Calculated properties

Calculations on an unsupported (001) nanosheet comprising 6 cationic layers of t-ZrO$_{2}$ (P42/nmc) (hkl in the 3.6 × 3.6 × 5.2 Å cell setting, 1 HCl/26 Å² adsorbed on each face) with r2SCAN on r2SCAN+rVV10 geometries (remark: not checked against measurements; the film left that phase as it relaxed, and what it became depends on the search) yield a slab energy in excess of the bulk crystal and free HCl at 0 K, divided by the total area of both surfaces of 0.361 J/m², a formation energy relative to monoclinic P21/c bulk and gas-phase HCl at 0 K of 176.8 meV per cation and a reaction energy per HCl taken up by the bare film (negative if exothermic) of -1.651 eV.